{"compound": "La₂Pd₄Sn₃Si", "space_group": "P-4m2, no. 115", "method": "MS-PBEl", "formation energy [eV per atom]": -0.9}
{"compound": "MgCd₇SeTe₇", "space_group": "Pmm2, no. 25", "method": "hybrid DFT (HSE06)", "formation energy [eV per atom]": -0.7}
{"compound": "NbAl₃CN₃", "space_group": "P3m1, no. 156", "method": "DFT (PBEsol)", "formation energy [eV per atom]": -0.8}
{"compound": "BiSbSeTe2", "space_group": "C2", "method": "DFT (PBEsol)", "formation energy [eV per atom]": -0.1}